formula & system & functional & remark & ECN of Nd & Δr$_{max}$(Nd) from the ideal site [angstrom] & avg. bond distance for Ti [angstrom] & shortest bond distance involving titanium [angstrom] & ECN of Ti & Δr$_{max}$(Ti) from the ideal site [angstrom] \\
\hline
SrTiO$_{3}$ in the perovskite structure with 1 Nd and 1 Al substituting for Sr and Ti, respectively, per 8 f.u. & single quasirandom supercell with P1 symmetry at zero stress & r2SCAN+rVV10 & not checked against measurements & 10.4 & 0.16 & 1.948 & 1.903 & 6 & 0.06 \\